molybdenum phosphide (MoP) (P-6m2, hexagonal), vacancy-mediated calcium diffusion, Mo-site species + V_Mo pair, chemical-potential range cut off by elemental precipitation or spontaneous vacancies, stability against other compounds not imposed by optB86b-vdW on r2SCAN geometries (remark: the same calculation in r2SCAN missed its lab check; a structure wasn't relaxed in its final electronic state; diffusion in real samples may be far faster) → activation energy of diffusion with equilibrium vacancies, Mo-rich 5.92 eV, activation energy of diffusion with equilibrium vacancies, P-rich 4.55 eV
Ru2Al3 (I4/mmm), Zn migration by the vacancy mechanism, on Ru's site, paired with a vacancy of Ru, rich limits set by the pure elements or spontaneous vacancies, ignoring other compounds by optB86b-vdW on r2SCAN geometries (remark: the same calculation in r2SCAN missed its lab check; an upper bound; diffusion in real samples may be far faster) → activation energy of diffusion with equilibrium vacancies, Ru-rich 5.18 eV, activation energy of diffusion with equilibrium vacancies, Al-rich 3.50 eV
Nb2N (P-31m), Li migration by the vacancy mechanism, on Nb's site, paired with a vacancy of Nb, rich limits set by the pure elements or spontaneous vacancies, ignoring other compounds by PBEsol on r2SCAN geometries (remark: the same calculation in r2SCAN missed its lab check; diffusion in real samples may be far faster) → activation energy of diffusion with equilibrium vacancies, Nb-rich 6.00 eV, activation energy of diffusion with equilibrium vacancies, N-rich 4.39 eV
RhSi (Pnma), Sb migration by the vacancy mechanism, on Si's site, paired with a vacancy of Si, axes b < a < c, rich limits set by the pure elements or spontaneous vacancies, ignoring other compounds by r2SCAN (remark: this method missed its lab check; diffusion in real samples may be far faster) → activation energy of diffusion with equilibrium vacancies, Rh-rich 2.51 eV, activation energy of diffusion with equilibrium vacancies, Si-rich 4.20 eV
RuTi (Pm-3m), K migration by the vacancy mechanism, on Ru's site, paired with a vacancy of Ru, rich limits set by the pure elements or spontaneous vacancies, ignoring other compounds by optB86b-vdW on r2SCAN geometries (remark: the same calculation in r2SCAN missed its lab check; diffusion in real samples may be far faster) → activation energy of diffusion with equilibrium vacancies, Ru-rich 6.10 eV, activation energy of diffusion with equilibrium vacancies, Ti-rich 4.57 eV
MoSi2 (I4/mmm), Sc migration by the vacancy mechanism, on Mo's site, paired with a vacancy of Mo, rich limits set by the pure elements or spontaneous vacancies, ignoring other compounds by PBEsol on r2SCAN geometries (remark: the same calculation in r2SCAN missed its lab check; may not be converged with the cell's size; an upper bound; diffusion in real samples may be far faster) → activation energy of diffusion with equilibrium vacancies, Mo-rich 9.78 eV, activation energy of diffusion with equilibrium vacancies, Si-rich 7.98 eV
AlOs (Pm-3m, cubic), vacancy-mediated scandium diffusion, Sc on an Os site next to an Os vacancy, the lowest-energy complex having Sc shifted to Al's site, μ limits set by elemental references or spontaneous vacancies, other phases excluded by r2SCAN (remark: this method missed its lab check; an upper bound; diffusion in real samples may be far faster) → activation energy of diffusion with equilibrium vacancies, Os-rich 4.11 eV, activation energy of diffusion with equilibrium vacancies, Al-rich 3.22 eV
Al3Ni2 (P-3m1, trigonal), vacancy-mediated titanium diffusion, Ni-site species + V_Ni pair, chemical-potential range cut off by elemental precipitation or spontaneous vacancies, stability against other compounds not imposed by r2SCAN (remark: this method missed its lab check; an upper bound; diffusion in real samples may be far faster) → activation energy of diffusion with equilibrium vacancies, Ni-rich 3.22 eV, activation energy of diffusion with equilibrium vacancies, Al-rich 1.63 eV
rhodium aluminide (RhAl) (Pm-3m, cubic), vacancy-mediated cobalt diffusion, Al-site species + V_Al pair, chemical-potential range cut off by elemental precipitation or spontaneous vacancies, stability against other compounds not imposed by r2SCAN (remark: this method missed its lab check; diffusion in real samples may be far faster) → activation energy of diffusion with equilibrium vacancies, Rh-rich 2.58 eV, activation energy of diffusion with equilibrium vacancies, Al-rich 4.37 eV
iridium dioxide (IrO2) (P42/mnm, tetragonal), vacancy-mediated magnesium diffusion, Ir-site species + V_Ir pair, chemical-potential range cut off by elemental precipitation or spontaneous vacancies, stability against other compounds not imposed by optB86b-vdW on r2SCAN geometries (remark: the same calculation in r2SCAN missed its lab check; a structure wasn't relaxed in its final electronic state; diffusion in real samples may be far faster) → activation energy of diffusion with equilibrium vacancies, Ir-rich 7.90 eV, activation energy of diffusion with equilibrium vacancies, O-rich 5.06 eV
Cu (Fm-3m), Rh migration by the vacancy mechanism, on Cu's site, paired with a vacancy of Cu by optB86b-vdW on r2SCAN geometries (remark: the same calculation in r2SCAN missed its lab check on differences between solutes) → E_a for diffusion, equilibrium c_v 2.32 eV, diffusion activation energy at constant vacancy concentration 1.18 eV
molybdenum monocarbide (MoC) (P-6m2, hexagonal), vacancy-mediated platinum diffusion, C-site species + V_C pair, chemical-potential range cut off by elemental precipitation or spontaneous vacancies, stability against other compounds not imposed by r2SCAN (remark: this method missed its lab check; an upper bound; diffusion in real samples may be far faster) → activation energy of diffusion with equilibrium vacancies, Mo-rich 3.90 eV, activation energy of diffusion with equilibrium vacancies, C-rich 4.33 eV
zirconium monocarbide (ZrC) (Fm-3m, cubic), vacancy-mediated tin diffusion, Zr-site species + V_Zr pair, chemical-potential range cut off by elemental precipitation or spontaneous vacancies, stability against other compounds not imposed by optB86b-vdW on r2SCAN geometries (remark: the same calculation in r2SCAN missed its lab check; a lower path may be missing; diffusion in real samples may be far faster) → activation energy of diffusion with equilibrium vacancies, Zr-rich 10.66 eV, activation energy of diffusion with equilibrium vacancies, C-rich 9.48 eV
CNTi2 (I41/amd, tetragonal), vacancy-mediated rhenium diffusion, ordered alloy, substitutional on the Ti site, paired with a Ti vacancy by RPBE on r2SCAN geometries (remark: the same calculation in r2SCAN missed its lab check; diffusion in real samples may be far faster) → equilibrium-vacancy diffusion activation energy with μ_Ti set to bulk Ti 8.87 eV
tungsten disilicide (WSi2) (I4/mmm, tetragonal), vacancy-mediated niobium diffusion, W-site species + V_W pair, chemical-potential range cut off by elemental precipitation or spontaneous vacancies, stability against other compounds not imposed by optB86b-vdW on r2SCAN geometries (remark: the same calculation in r2SCAN missed its lab check; may not be converged with the cell's size; a structure wasn't relaxed in its final electronic state; an upper bound; diffusion in real samples may be far faster) → activation energy of diffusion with equilibrium vacancies, W-rich 9.49 eV, activation energy of diffusion with equilibrium vacancies, Si-rich 8.56 eV
titanium diboride (TiB2) (P6/mmm, hexagonal), vacancy-mediated yttrium diffusion, Ti-site species + V_Ti pair, chemical-potential range cut off by elemental precipitation or spontaneous vacancies, stability against other compounds not imposed by PBEsol on r2SCAN geometries (remark: the same calculation in r2SCAN missed its lab check; may not be converged with the cell's size; diffusion in real samples may be far faster) → activation energy of diffusion with equilibrium vacancies, Ti-rich 11.69 eV, activation energy of diffusion with equilibrium vacancies, B-rich 8.30 eV
hafnium (Hf) (P63/mmc, hexagonal), vacancy-mediated iridium diffusion, substituting for Hf, as a complex with a vacant Hf site by RPBE on r2SCAN geometries (remark: the same calculation in r2SCAN missed its lab check on differences between solutes) → E_a for diffusion, equilibrium c_v 2.93 eV, diffusion activation energy at constant vacancy concentration 0.68 eV
ZrSi2 (Cmcm), Cu migration by the vacancy mechanism, on Si's site, paired with a vacancy of Si, axes c < a < b, rich limits set by the pure elements or spontaneous vacancies, ignoring other compounds by optB86b-vdW on r2SCAN geometries (remark: the same calculation in r2SCAN missed its lab check; diffusion in real samples may be far faster) → activation energy of diffusion with equilibrium vacancies, Zr-rich 1.40 eV, activation energy of diffusion with equilibrium vacancies, Si-rich 2.40 eV
Os (P63/mmc), Ag migration by the vacancy mechanism, on Os's site, paired with a vacancy of Os by r2SCAN (remark: this method missed its lab check on differences between solutes) → E_a for diffusion, equilibrium c_v 5.88 eV, diffusion activation energy at constant vacancy concentration 2.61 eV
elemental silver (Ag) (Fm-3m, cubic), vacancy-mediated beryllium diffusion, substituting for Ag, as a complex with a vacant Ag site by PBEsol on r2SCAN geometries (remark: the same calculation in r2SCAN missed its lab check on differences between solutes) → E_a for diffusion, equilibrium c_v 1.39 eV, diffusion activation energy at constant vacancy concentration 0.40 eV
titanium disilicide (TiSi2) (Cmcm, orthorhombic), vacancy-mediated silver diffusion, substituting for Ti, with an Ti vacancy partner, cell setting a < c < b, rich conditions bounded by the elemental phases or by spontaneous vacancy formation, other compounds neglected by PBEsol on r2SCAN geometries (remark: the same calculation in r2SCAN missed its lab check; an upper bound; diffusion in real samples may be far faster) → activation energy of diffusion with equilibrium vacancies, Ti-rich 6.94 eV, activation energy of diffusion with equilibrium vacancies, Si-rich 4.93 eV
rhenium (Re) (P63/mmc, hexagonal), vacancy-mediated antimony diffusion, substituting for Re, as a complex with a vacant Re site by PBEsol on r2SCAN geometries (remark: the same calculation in r2SCAN missed its lab check on differences between solutes) → E_a for diffusion, equilibrium c_v 4.95 eV, diffusion activation energy at constant vacancy concentration 1.46 eV
tungsten semicarbide (W2C) (P-31m, trigonal), vacancy-mediated manganese diffusion, W-site species + V_W pair, chemical-potential range cut off by elemental precipitation or spontaneous vacancies, stability against other compounds not imposed by RPBE on r2SCAN geometries (remark: the same calculation in r2SCAN missed its lab check; a lower path may be missing; diffusion in real samples may be far faster) → activation energy of diffusion with equilibrium vacancies, W-rich 3.89 eV, activation energy of diffusion with equilibrium vacancies, C-rich 3.84 eV
AlNTi2 (P63/mmc, hexagonal), vacancy-mediated hafnium diffusion, substituting for Al, as a complex with a vacant Al site by r2SCAN (remark: this method missed its lab check; an upper bound; diffusion in real samples may be far faster) → equilibrium-vacancy diffusion activation energy with μ_Al set to bulk Al 4.13 eV